Simulation summary

EAM (force field) predicts that tetrataenite (FeNi) ((001)-plane biaxial strain: -1%) has an E(ε) − E(0) of 1.212 meV/atom and a ⟨σ_∥⟩ (tension positive) of -1.955 GPa. GGA-PBE predicts that ordered Ga0.5Al0.5N (P3m1) ((0001) in-plane biaxial strain of +3%, no out-of-plane cell relaxation) has an E(ε) − E(0) of 27.02 meV/atom and a ⟨σ_∥⟩ (tension positive) of 12.22 GPa.